Calculated properties

- In4S3 (Pnma): r²SCAN modulus of elasticity in shear 12 GPa, Young's modulus E 30 GPa
- SmLu3Al2O9 (P21/c): r²SCAN modulus of elasticity in shear 73 GPa, Young's modulus E 188 GPa
- IrKSe2 (R-3m): r2SCAN+rVV10 modulus of elasticity in shear 38 GPa, Young's modulus E 95 GPa
- Li16Hf8WMo7O48 (P1): r2SCAN+U modulus of elasticity in shear 48 GPa, Young's modulus E 120 GPa
- SnHf4Pt3S16 (R-3m): r2SCAN+rVV10 modulus of elasticity in shear 24 GPa, Young's modulus E 61 GPa
- MgKCsCl4 (Pnma): r²SCAN modulus of elasticity in shear 3 GPa, Young's modulus E 8 GPa
- WLaB4 (Pbam): GGA-PBEsol modulus of elasticity in shear 185 GPa, Young's modulus E 430 GPa
- LaSr3O4 (I4/mmm): r²SCAN modulus of elasticity in shear 61 GPa, Young's modulus E 152 GPa
- PdLi3 (Fm-3m): r²SCAN modulus of elasticity in shear 14 GPa, Young's modulus E 37 GPa
- AlRu2Sc (Fm-3m): r²SCAN modulus of elasticity in shear 75 GPa, Young's modulus E 197 GPa
- Mg3LaSb5Se6S6 (Cm): r²SCAN modulus of elasticity in shear 13 GPa, Young's modulus E 32 GPa
- Mo2NbLa2TlO12 (P-1): r²SCAN modulus of elasticity in shear 21 GPa, Young's modulus E 55 GPa